Computed values

Calculations on K₄P₃ (Cmcm) (r²SCAN geometry, a < b < c setting) with LAK + Boltzmann transport with a constant mean free path (remark: the same calculation in r2SCAN missed its lab check; without dispersion, so weakly bound layers or chains may lie too far apart; so anisotropic that a polycrystal's value can lie far from the mean; numerically unsure, as it hardly conducts in one direction) yield an apparent carrier density from the size of the mean Hall coefficient at 295 K of 0.163 ×10²² cm⁻³.
With DFT (LDA), we obtain for Hf₀.₅Zr₀.₅O₂ (Pca2₁) doped with Ge at 3.12% of the cation sublattice (zero stress, single Zr₁₆Hf₁₅GeO₆₄ SQS, single domain, axis 1 ∥ long axis, axis 3 ∥ P (fluorite reference)) (remark: not checked against measurements) an elastic constant C44 of 88 GPa, an elastic constant C55 of 91 GPa and an elastic constant C66 of 130 GPa.
With ωB97X-D3(BJ), we obtain for gaseous InMe2(OCH2CF3) (name: dimethyl(2,2,2-trifluoroethoxo)indium) a Hirshfeld charge on the In atom of 0.63 e, a Hirshfeld charge on each methyl ligand of -0.15 e and a Hirshfeld charge on the 2,2,2-trifluoroethoxo ligand of -0.34 e.
Calculations on an O atom (bonded to 3 Ga; 3.73 Å from the defect) at an O vacancy holding two H (charge +2; as one H on metal and a hydroxyl; the missing O was bonded to 3 Ga; nearest metals Ga at 1.8 Å, Ga at 1.8 Å, Ga at 2.6 Å, Ga at 3.1 Å and Ga at 3.5 Å) in a-Ga₂O₃ with HSE06 on r²SCAN geometries (remark: such values missed their lab check; a learned potential made the glass) yield a quadrupole coupling C_Q of ¹⁷O of -4.91 MHz.
Calculations on the gas-phase reaction Mo(C6H6)(CO)3 → Mo(CO)3 + C6H6 with PBE0-D3(BJ) (remark: not checked against measurements) yield a reaction enthalpy at 298 K of 250.0 kJ/mol and a reaction entropy at 298 K and 1 bar of 169 J/(mol K).
With DFT-r2SCAN, we obtain for fcc rhodium(111) electrodes sandwiching roughly 15 Å of melt-quenched TaN (lowest-E of 3 small samples, bottom → top, close-packed rows ∥, leads aligned) (remark: a learned potential made the glass) a net Bader charge per area of the lower Rh of -5.9 e/nm², a net Bader charge per area of the TaN of 12.0 e/nm² and a net Bader charge per area of the upper Rh of -6.1 e/nm².
Calculations on the aqueous-phase reaction of H2O with Si(OH)₃-SiH₃ (Si cluster model) that breaks the Si-Si bond (extra explicit H2O: 3, medium: pure water, path: associative, not the lowest found) with ωB97M-V/C-PCM//B3LYP-D4 (remark: this method missed its lab check) yield a Gibbs energy barrier at 25 °C (largest rise from the reactants or any minimum reached first) of 109.9 kJ/mol.
With ωB97M-V/SMD//B3LYP-D4 with no outer waters, we obtain for the aqueous conversion of [In(HO2)2(H2O)5]⁺ (capped octahedral, singlet, ligand bound by 2 O, protonated at O ×2) to [In(HO2)(H2O2)(OH)(H2O)3]⁺ (octahedral, singlet, ligand bound by 1 O and 1 OH, protonated at O ×2 and coordinated O) (balanced by liquid water; ligand, in any protonation state: peroxide) (remark: not checked against measurements) a standard Gibbs energy change at 25 °C of -12.2 kJ/mol.